Computed values

## CdZn₂STe₂ in #21
PET-OMAD-S (machine-learned potential) results
volume per atom: 24.0 Å3/atom